{"formula": "tetragonal KBF4", "sg": "P4/n", "xc": "DD-r2SCANH", "lowest direct band-to-band transition energy minus band gap in DD-r2SCANH [eV]": 0.18}
{"formula": "hexagonal HfLu2N3Cl", "sg": "P-6m2", "xc": "DD-r2SCANH with spin-orbit coupling", "lowest direct band-to-band transition energy minus band gap in DD-r2SCANH [eV]": 0.66}
{"formula": "CsK2As7", "sg": "R3", "xc": "DD-r2SCANH with spin-orbit coupling", "lowest direct band-to-band transition energy minus band gap in DD-r2SCANH [eV]": 0.13}
{"formula": "trigonal AgI", "sg": "P3m1", "xc": "DD-r2SCANH with spin-orbit coupling", "lowest direct band-to-band transition energy minus band gap in DD-r2SCANH [eV]": 0.00}
{"formula": "monoclinic Mg3AgLuS5", "sg": "Cm", "xc": "DD-r2SCANH with spin-orbit coupling", "lowest direct band-to-band transition energy minus band gap in DD-r2SCANH [eV]": 0.89}
{"formula": "orthorhombic As2O3", "sg": "Fdd2", "xc": "DD-r2SCANH with spin-orbit coupling", "lowest direct band-to-band transition energy minus band gap in DD-r2SCANH [eV]": 0.05}
{"formula": "tetragonal Zn3Ba2As2O2", "sg": "I4/mmm", "xc": "DD-r2SCANH with spin-orbit coupling", "lowest direct band-to-band transition energy minus band gap in DD-r2SCANH [eV]": 0.11}
{"formula": "rorisite (CaClF)", "xc": "DD-r2SCANH", "lowest direct band-to-band transition energy minus band gap in DD-r2SCANH [eV]": 0.00}
{"formula": "cubic YLiCs2Br6", "sg": "Fm-3m", "xc": "DD-r2SCANH with spin-orbit coupling", "lowest direct band-to-band transition energy minus band gap in DD-r2SCANH [eV]": 0.00}
{"formula": "cubic SnCsCl3", "xc": "DD-r2SCANH with spin-orbit coupling", "lowest direct band-to-band transition energy minus band gap in DD-r2SCANH [eV]": 0.00}
{"formula": "NaBO2", "sg": "I-42d", "xc": "DD-r2SCANH", "lowest direct band-to-band transition energy minus band gap in DD-r2SCANH [eV]": 0.27}
{"formula": "titanite-type CaGe2O5", "sg": "C2/c", "xc": "DD-r2SCANH with spin-orbit coupling", "lowest direct band-to-band transition energy minus band gap in DD-r2SCANH [eV]": 0.03}
{"formula": "tetragonal HgNa2O2", "sg": "I4/mmm", "xc": "DD-r2SCANH with spin-orbit coupling", "lowest direct band-to-band transition energy minus band gap in DD-r2SCANH [eV]": 0.13}
{"formula": "monoclinic KHP2O6", "sg": "C2", "xc": "DD-r2SCANH", "lowest direct band-to-band transition energy minus band gap in DD-r2SCANH [eV]": 0.00}
{"formula": "scheelite-type WPbO4", "xc": "DD-r2SCANH with spin-orbit coupling", "lowest direct band-to-band transition energy minus band gap in DD-r2SCANH [eV]": 0.12}
{"formula": "hexagonal CdCsSb", "sg": "P-6m2", "xc": "DD-r2SCANH with spin-orbit coupling", "lowest direct band-to-band transition energy minus band gap in DD-r2SCANH [eV]": 0.12}
{"formula": "LiInSe2", "sg": "R-3m", "xc": "DD-r2SCANH with spin-orbit coupling", "lowest direct band-to-band transition energy minus band gap in DD-r2SCANH [eV]": 0.18}
{"formula": "tetragonal CaTl4Br6", "sg": "P4/mnc", "xc": "DD-r2SCANH with spin-orbit coupling", "lowest direct band-to-band transition energy minus band gap in DD-r2SCANH [eV]": 0.00}
{"formula": "orthorhombic AgTlSe", "sg": "Pnma", "xc": "DD-r2SCANH with spin-orbit coupling", "lowest direct band-to-band transition energy minus band gap in DD-r2SCANH [eV]": 0.08}
{"formula": "triclinic KAuI4O12", "sg": "P1", "xc": "DD-r2SCANH with spin-orbit coupling", "lowest direct band-to-band transition energy minus band gap in DD-r2SCANH [eV]": 0.04}
{"formula": "triclinic RbP3O8", "sg": "P1", "xc": "DD-r2SCANH with spin-orbit coupling", "lowest direct band-to-band transition energy minus band gap in DD-r2SCANH [eV]": 0.09}
{"formula": "rutile GeO2", "xc": "DD-r2SCANH with spin-orbit coupling", "lowest direct band-to-band transition energy minus band gap in DD-r2SCANH [eV]": 0.00}
{"formula": "tetragonal ZnCs3Br5", "sg": "I4/mcm", "xc": "DD-r2SCANH with spin-orbit coupling", "lowest direct band-to-band transition energy minus band gap in DD-r2SCANH [eV]": 0.00}
{"formula": "BiThO3F", "sg": "P4/nmm", "xc": "DD-r2SCANH with spin-orbit coupling", "lowest direct band-to-band transition energy minus band gap in DD-r2SCANH [eV]": 0.49}